{"compound": "reaction MoCp2Cl2* → MoCpCl2* + (Cp)* on Mo(110) precovered with 14.3 Al per nm²", "system": "surface cell area 1.75 nm²", "method": "harmonic transition-state theory on r²SCAN+rVV10//rev-vdW-DF2", "remark": "the same calculation in rev-vdW-DF2 missed its lab check on clean surfaces' barriers; only an estimate, as no saddle converged; may be too fast, as any rise to the separated fragments isn't counted", "log10 of the forward rate constant in s⁻¹ (200 °C)": 4.2, "log10 of the forward rate constant in s⁻¹ (300 °C)": 5.7, "log10 of the forward rate constant in s⁻¹ (400 °C)": 6.7, "log10 of the reaction probability per collision from the gas (300 °C)": 0.0}
{"compound": "Al(C2H5)3(ads) → Al(C2H5)2(ads) + C2H5(ads) on RhAl(110) (Al/Rh termination, Al precoverage 15.8 nm⁻²)", "system": "surface cell area 1.01 nm²", "method": "harmonic transition-state theory on r²SCAN+rVV10//rev-vdW-DF2", "remark": "the same calculation in rev-vdW-DF2 missed its lab check on clean surfaces' barriers; the surface itself rearranges; may be too fast, as any rise to the separated fragments isn't counted", "log10 of the forward rate constant in s⁻¹ (200 °C)": 12.2, "log10 of the forward rate constant in s⁻¹ (300 °C)": 12.3, "log10 of the forward rate constant in s⁻¹ (400 °C)": 12.3, "log10 of the reaction probability per collision from the gas (300 °C)": 0.0}
{"compound": "SiH3CH3* dissociation into SiH2CH3* and H* on Si-terminated NiSi2(111) with 15.6 preadsorbed Ni atoms per nm²", "system": "surface cell area 1.15 nm²", "method": "harmonic transition-state theory on optB88-vdW//rev-vdW-DF2", "remark": "the same calculation in rev-vdW-DF2 missed its lab check on clean surfaces' barriers", "log10 of the forward rate constant in s⁻¹ (200 °C)": 11.6, "log10 of the forward rate constant in s⁻¹ (300 °C)": 11.8, "log10 of the forward rate constant in s⁻¹ (400 °C)": 11.9, "log10 of the backward rate constant in s⁻¹ (300 °C, per site at unit coverages)": 13.1, "log10 of the reaction probability per collision from the gas (300 °C)": 0.0}
{"compound": "the reaction Co(CH2CHCH2)(CO)3* → Co(CO)3* + CH2CHCH2* on Si-terminated CoSi2(111) precovered with 16.1 Si per nm²", "system": "1.49 nm² cell", "method": "harmonic transition-state theory on optB88-vdW//rev-vdW-DF2", "remark": "the same calculation in rev-vdW-DF2 missed its lab check on clean surfaces' barriers; may be too fast, as any rise to the separated fragments isn't counted", "log10 of the forward rate constant in s⁻¹ (200 °C)": 1.5, "log10 of the forward rate constant in s⁻¹ (300 °C)": 3.6, "log10 of the forward rate constant in s⁻¹ (400 °C)": 5.1, "log10 of the reaction probability per collision from the gas (300 °C)": -5.9}
{"compound": "cleavage of the acetylacetonate ligand from adsorbed Al(C2H5)(acac) on Al/Ru-terminated RuAl(110) (both fragments remaining adsorbed)", "system": "acac: acetylacetonate", "method": "harmonic transition-state theory on RPBE//rev-vdW-DF2", "remark": "DFT didn't follow the whole path", "log10 of the forward rate constant in s⁻¹ (200 °C)": 5.3, "log10 of the forward rate constant in s⁻¹ (300 °C)": 6.9, "log10 of the forward rate constant in s⁻¹ (400 °C)": 8.0, "log10 of the backward rate constant in s⁻¹ (300 °C, per site at unit coverages)": 8.8}
{"compound": "adsorbed (CH3)2NNH2 splitting into adsorbed N(CH3)2 and NH2 on Ir(111) predosed with 1.9 (EtCp) per nm²", "system": "surface cell area 1.61 nm²", "method": "harmonic transition-state theory on r²SCAN+rVV10//rev-vdW-DF2", "remark": "the same calculation in rev-vdW-DF2 missed its lab check on clean surfaces' barriers; may be too fast, as any rise to the separated fragments isn't counted", "log10 of the forward rate constant in s⁻¹ (200 °C)": 10.5, "log10 of the forward rate constant in s⁻¹ (300 °C)": 10.8, "log10 of the forward rate constant in s⁻¹ (400 °C)": 11.0}
{"compound": "the reaction Ti(N(CH3)2)3(Cp)* + H* → Ti(N(CH3)2)2(Cp)* + HN(CH3)2* on N/Ti-terminated TiN(100)", "method": "harmonic transition-state theory on r²SCAN+rVV10//rev-vdW-DF2", "remark": "the same calculation in rev-vdW-DF2 missed its lab check on barriers", "log10 of the forward rate constant in s⁻¹ (200 °C, per site at unit coverages)": -6.3, "log10 of the forward rate constant in s⁻¹ (300 °C, per site at unit coverages)": -2.9, "log10 of the forward rate constant in s⁻¹ (400 °C, per site at unit coverages)": -0.5, "log10 of the backward rate constant in s⁻¹ (300 °C, per site at unit coverages)": -16.6}
{"compound": "reaction H2* + I* → HI* + H* on Al/Cu-terminated η2-CuAl(001) (axes b < c < a)", "method": "harmonic transition-state theory on optB88-vdW//rev-vdW-DF2", "remark": "the same calculation in rev-vdW-DF2 missed its lab check on barriers", "log10 of the forward rate constant in s⁻¹ (200 °C, per site at unit coverages)": -3.8, "log10 of the forward rate constant in s⁻¹ (300 °C, per site at unit coverages)": -1.3, "log10 of the forward rate constant in s⁻¹ (400 °C, per site at unit coverages)": 0.5, "log10 of the backward rate constant in s⁻¹ (300 °C, per site at unit coverages)": 12.6}
{"compound": "reaction Ru(C6H6)(tmm)* → Ru(tmm)* + C6H6* on Ru(0001) precovered with 3.1 tmm per nm²", "system": "1.59 nm² cell, tmm: trimethylenemethane", "method": "harmonic transition-state theory on rev-vdW-DF2", "remark": "this method missed its lab check on clean surfaces' barriers; no saddle, and the path may rise further; may be too fast, as any rise to the separated fragments isn't counted", "log10 of the forward rate constant in s⁻¹ (200 °C)": -36.6, "log10 of the forward rate constant in s⁻¹ (300 °C)": -28.3, "log10 of the forward rate constant in s⁻¹ (400 °C)": -22.4, "log10 of the reaction probability per collision from the gas (300 °C, if the layer doesn't block it)": -40.9}
{"compound": "IrCl(CO)3* → Ir(CO)3* + Cl* on Si-terminated IrSi(011) (b < a < c) with 19.1 Ir nm⁻² preadsorbed", "system": "surface cell area 1.57 nm²", "method": "harmonic transition-state theory on rev-vdW-DF2", "remark": "this method missed its lab check on clean surfaces' barriers; an adsorbed state may be short-lived; it may split as it lands; may be too fast, as any rise to the separated fragments isn't counted", "log10 of the forward rate constant in s⁻¹ (200 °C)": 10.7, "log10 of the forward rate constant in s⁻¹ (300 °C)": 10.9, "log10 of the forward rate constant in s⁻¹ (400 °C)": 11.1}
{"compound": "O loss from adsorbed N2O to give N2* and O* on Rh(111) after preadsorption of 1.9 C5H5 per nm²", "system": "surface cell area 1.57 nm²", "method": "harmonic transition-state theory on RPBE//rev-vdW-DF2", "remark": "the reactant is unbound in this method, so this means little", "log10 of the forward rate constant in s⁻¹ (200 °C)": 12.3, "log10 of the forward rate constant in s⁻¹ (300 °C)": 12.4, "log10 of the forward rate constant in s⁻¹ (400 °C)": 12.6}
{"compound": "Co(CO)3(NO)* ⟶ Co(CO)2(NO)* + CO* on Co/Si-terminated CoSi(100) with a CH3 areal density of 5.1 per nm²", "system": "surface cell area 1.17 nm²", "method": "harmonic transition-state theory on RPBE//rev-vdW-DF2", "remark": "the surface itself rearranges; the layer rearranges into a higher form than its reference, and a lower one may exist; an adsorbed state may be short-lived; the barrier may be too high, as the path starts above the reactants' lowest state; may be too fast, as any rise to the separated fragments isn't counted; the reactant is unbound in this method, so this means little", "log10 of the forward rate constant in s⁻¹ (200 °C)": 4.2, "log10 of the forward rate constant in s⁻¹ (300 °C)": 5.6, "log10 of the forward rate constant in s⁻¹ (400 °C)": 6.6}